Computed values

1. In2GaN3 [P-3m1, no. 164], [0001] axis strained uniaxially by -1.5%: DFT (PBEsol) (remark: without LO-TO splitting) highest zone-center phonon 564 cm-1
2. chalcopyrite CuBSe2 [I-42d]: r2SCAN meta-GGA (remark: without LO-TO splitting) highest zone-center phonon 579 cm-1